Simulation summary

NaBaY(BO3)2 (R-3)
functional: HSE06
theoretical band gap: 5.6 eV

CHfInNb (P-6m2)
functional: r2SCAN
magnetic moment per atom: 0.0 Bohr magnetons per atom